Computed values

Crystal; Symmetry; System; Method; Remark; Result
InAlS3; R3c; -; PBEsol; -; directionally averaged long-wavelength refractive index 2.883
B3AlAsSb3; P3m1; -; PBEsol; -; enthalpy of formation 0.37 eV/atom
MgZn5S4Se2; P3m1; +2% biaxial strain in the (0001) plane; PBEsol; -; static dielectric constant κ 9.4
SnTaNbO6 (tin tantalum niobium oxide); Cm, no. 8; +1% biaxial strain in the (001) plane, other dimensions held; SevenNet-l3i5 (machine-learned potential); -; "energy relative to the unstrained structure 2.116 meV per atom; ⟨σ∥⟩ (tension positive) 2.209 GPa"
intermetallic Sc4IrAu; P4/mmm, no. 123; on the lattice of Ti4IrAu; r2SCAN; doubtful: the run may have ended in a false, metastable or unconverged electronic or spin state; DOS near EF (about ±0.2 eV) 1.929 states/eV per atom
half-Heusler HfPtGe; -; +2.4% uniaxial strain along [001]; HSE06; -; "calculated Eg (direct) 1.845 eV; energy relative to the unstrained structure 4.661 meV per atom; uniaxial stress (+ tensile, − compressive) 3.226 GPa"
In4SiGe3O14; P1; -; MACE-MPA-0+D3(BJ) (machine-learned potential); -; enthalpy of formation -2.00 eV/atom
C1 Hf1 Sb1 Ti1; P63mc, no. 186; -; PET-OMat-S (machine-learned potential); -; lowest zone-centre optic mode frequency (negative when imaginary) 65.77 cm^-1
Cs2 F1 I3 V1; Immm, no. 71; +1% uniaxial strain along [010]; r2SCAN; without LO-TO splitting; highest optical phonon frequency at Γ 263 cm^-1
intermetallic PtIrNi2Al4; Pmm2, no. 25; -; r2SCAN; -; "electron-phonon coupling strength λ 0.284; 300 K electron mean free path 16.22 nm"
LiCuSc2Se4; I-42m; -; LDA; -; enthalpy of formation -1.16 eV/atom
intermetallic VWCr2; Fm-3m, no. 225; -; PBEsol+DMFT; -; calculated bandgap 0.00 eV
Ge5C; P21; -; PET-MAD-S 1.6 (machine-learned potential); without LO-TO splitting; highest optical phonon frequency at Γ 539 cm^-1
intermetallic PdCuIn4; P4/mmm, no. 123; -; PBEsol; -; B0 81 GPa
intermetallic Sr5LaMg2Ag4; I4/mmm, no. 139; -; r2SCAN; -; "second-order elastic constant C33 35.57 GPa; second-order elastic constant C44 17.58 GPa; Poisson's ratio νH in the Hill approximation 0.292; aggregate compressional wave velocity VP 3.191 km s⁻¹; transverse acoustic velocity vT in polycrystalline form 1.730 km s⁻¹; Debye temperature from elastic constants 182.2 K"
CsLaIn2I6 (cesium lanthanum indium iodide); R3, no. 146; -; LDA; -; "second-order elastic constant C13 9.98 GPa; second-order elastic constant C33 12.61 GPa; second-order elastic constant C44 4.25 GPa; Poisson's ratio νH in the Hill approximation 0.433"
WTe2; R3m; +3% biaxial strain in the (0001) plane; r2SCAN+rVV10; -; mean atomic volume 27.1 Å3/atom
intermetallic CdSnBi2; I-42d, no. 122; -; r2SCAN; -; "lattice constant a 6.768 angstrom; c lattice constant 13.36 angstrom; density 7.048 g/cm^3; mean nearest-neighbour distance 2.911 angstrom; Sn–neighbour distance averaged over the 4 closest atoms 2.931 angstrom"
D019 Fe3Sn; -; -0.5% uniaxial strain along [1-100]; r2SCAN; without LO-TO splitting; highest optical phonon frequency at Γ 266 cm^-1
K2BiIO6; Fm-3m; -; LDA; -; mean atomic volume 14.7 Å3/atom
Li2TlBiO4 (lithium thallium bismuth oxide); I-42m, no. 121; -; LDA; -; directionally averaged hole effective mass (harmonic mean) 0.883 m_e
C3 Ge1 Si4; I-42m, no. 121; -; r2SCAN; -; lowest zone-centre optic mode frequency (negative when imaginary) 226.2 cm^-1
As1 Be4 Li4 P3; Imm2, no. 44; -; PET-MAD-S 1.6 (machine-learned potential); -; B0 61 GPa
Al2In3N5; Imm2; -; PET-OMAD-S (machine-learned potential); without LO-TO splitting; highest optical phonon frequency at Γ 696 cm^-1
S2 Te4 Ti3; P3m1, no. 156; -; HSE06; -; calculated bandgap 0.00 eV
intermetallic YAu2In2; I4/mmm, no. 139; -; r2SCAN; -; "density 10.43 g/cm^3; mean nearest-neighbour distance 2.839 angstrom; lattice constant a 4.210 angstrom; c lattice constant 12.80 angstrom; avg. NN distance at the Y site (16 neighbors) 3.544 angstrom"
KCuH2; C2/m; -; PBEsol; without LO-TO splitting; highest optical phonon frequency at Γ 1386 cm^-1
Au2 Ba1 Se1 Si1 Te3; P1, no. 1; +1.6% uniaxial strain along [100]; PBEsol; -; "energy relative to the unstrained structure 0.551 meV per atom; uniaxial stress (+ tensile, − compressive) 0.377 GPa"
KMg4Sb3; R-3m; -; r2SCAN; without LO-TO splitting; highest optical phonon frequency at Γ 311 cm^-1
intermetallic VPt2Ni2; C2/m, no. 12; -; HSE06; without LO-TO splitting; highest optical phonon frequency at Γ 241 cm^-1
Al1 As3 In5 P3; P3m1, no. 156; -; r2SCAN; -; enthalpy of formation -0.41 eV/atom
As1 B4 P2 Sb1; Pmm2, no. 25; at 20 GPa; PBEsol; -; "lowest zone-centre optic mode frequency (negative when imaginary) 131.6 cm^-1; lattice thermal conductivity at 300 K, averaged over x, y and z 269.8 W/(m·K); mean phonon thermal conductivity κph at 300 K, excluding phonon-isotope scattering 325.2 W/(m·K)"